Calculated properties

Crystal; Space group; System; Functional; Result
CsICl6; R-3m, no. 166; (11-20) slab, 10.0 Å film; HSEsol; calculated smallest direct gap 3.108 eV
TiIrCoAl; F-43m; -; r2SCAN-L; "density of states within about 0.4 eV of the Fermi level 0.337 states/eV per atom; spin polarisation near the Fermi level 93.23 %; largest spin moment on one atom 1.095 μB"
AgCd2GaO4; I-42m, no. 121; (100) slab, 7.7 Å film; r2SCAN+D3(BJ); ionization energy 6.89 eV
CsTiTe2; C2/c, no. 15; -; PBEsol+DMFT; "largest lasting moment of a d shell in the paramagnet 0.788 μB; largest instantaneous moment of a d shell 1.655 μB"